DFT results

InSn4Bi (C2/m), (112) facet / RPBE / surface energy 0.16 J/m2
Cd(SH)Br (P63mc), (10-10) facet / r2SCAN+rVV10 / surface energy 0.30 J/m2